With DFT-HSE06, we obtain for As vacancy close to the GaAs(110)/HfO$_2$ interface (7.1 Å into the GaAs from interface 1, the upper (110) face of GaAs against HfO2, at a site bonded to 4 Ga) (remark: one site in one model; this method missed its lab check) an effective correlation energy U (charge +2) of -0.40 eV, an effective correlation energy U (charge +1) of 1.07 eV and an effective correlation energy U (charge 0) of -0.20 eV.